DFT results

The (110) surface plane of Rb2PdF3Cl in Amm2 (film thickness 3.5 Å) was studied in r2SCAN, where its E_vac − E_CBM equals 2.85 eV.

The (110) surface plane of K2Pd2CoS4 in Fmmm (film thickness 10.5 Å) was studied in r2SCAN, where its E_vac − E_CBM equals 4.05 eV.

Within HSE06, the (001) surface plane of K2MgGeSe4 in I-42m (film thickness 10.0 Å) is found to have an E_vac − E_CBM of 4.49 eV.

Within PBEsol, the (010) surface plane of RaAg2SnS4 in I222 (film thickness 3.6 Å) is found to have an E_vac − E_CBM of 3.76 eV.

Within HISS, the (11-20) surface of BaPdO3 in P63mc (5.7 Å film) is found to have an E_vac − E_CBM of 2.48 eV.

Within HSE06, the (010) surface plane of TaNbP2 in Pc (film thickness 14.1 Å) is found to have an E_vac − E_CBM of 3.81 eV.

The (100) surface plane of AgCl in P4_2/mnm (film thickness 14.1 Å) was studied in mTASK, where its E_vac − E_CBM equals 3.29 eV. In experiments on AgCl (Fm-3m), the electron affinity is 3 eV.

A 2D sheet of CoSBr in C2/m (layer count 1) was studied in vdW-DF3-opt2, where its E_vac − E_CBM equals 5.02 eV.

Within rMS-RPBEl, the (11-20) surface plane of BaSrBiAt in R3m (film thickness 7.5 Å) is found to have an E_vac − E_CBM of 2.39 eV.

The (11-20) surface plane of In5N2PAs2 in R3m (film thickness 7.9 Å) was studied in LDA, where its E_vac − E_CBM equals 4.73 eV.

The (100) surface of Sr4SbTe2Cl in I4/mmm (13.0 Å film) was studied in HSE06, where its E_vac − E_CBM equals 2.25 eV.

The (010) surface of AlBN2 in Pc (16.9 Å film) was studied in HSE06, where its E_vac − E_CBM equals 1.60 eV.

Within r²SCAN+D3(BJ), a sheet of AgSCO3F3 in R-3 (1 layer) is found to have an E_vac − E_CBM of 3.73 eV.

The (100) surface plane of Mg2CdZn2Se5 in Imm2 (film thickness 6.2 Å) was studied in HSE06, where its E_vac − E_CBM equals 3.35 eV.

Within HISS, a 2D sheet of GaBNP is found to have an E_vac − E_CBM of 3.61 eV.

Within r2SCAN, a (100) film of Rb2NiH4 (about 9 Å thick (on the ordered crystal's own axes)) is found to have an E_vac − E_CBM of 1.79 eV.

The (110) surface plane of NaPbIrH6 in F-43m (film thickness 10.4 Å) was studied in SCAN, where its E_vac − E_CBM equals 2.68 eV.

Within PBEsol, the (11-20) surface plane of YAuSi in P6_3mc (film thickness 4.3 Å) is found to have an E_vac − E_CBM of 4.04 eV.

Within r2SCAN, the (110) surface of Ag2PdSnF8 in P-1 (3.7 Å film) is found to have an E_vac − E_CBM of 5.27 eV.

The (100) surface plane of AgZnPO4 in I-4 (film thickness 12.8 Å) was studied in r²SCAN+rVV10, where its E_vac − E_CBM equals 4.76 eV.

Within vdW-DF3-opt1, a sheet of Sc2Sb2Se3Te3 in Cm (1 layer) (remark: doubtful) is found to have an E_vac − E_CBM of 4.31 eV.

Within BLYP, the (010) surface plane of LaHS2 in P2_1/m (film thickness 13.2 Å) is found to have an E_vac − E_CBM of 2.61 eV.

Within LDA, the (001) surface of BiInSe3 in Pnma (13.5 Å film) is found to have an E_vac − E_CBM of 4.45 eV.

A (010)-oriented film of Cs2HOCl (approximately 9 Å thick, indexed in the unit cell of the ordered structure) was studied in LDA, where its E_vac − E_CBM equals 1.70 eV.